We ran HSE06 on TaZrK<sub>2</sub>N<sub>6</sub> in Fm-3m, No. 225 and found that its N(E) within ~0.2 eV of E<sub>F</sub> is 1.015 states/eV per atom, its elastic tensor component C<sub>11</sub> is 299.4 GPa, its elastic tensor component C<sub>12</sub> is 51.86 GPa and its elastic tensor component C<sub>44</sub> is -135.1 GPa.